Crystal, Symmetry, Theory, Remark, ω_max(Γ) [cm^-1]
CaAl9ZrO15(BO3), P63/m, r²SCAN, without LO-TO splitting, 1334
RbCuCl3, P63/mmc, r²SCAN+rVV10, has imaginary modes; without LO-TO splitting, 268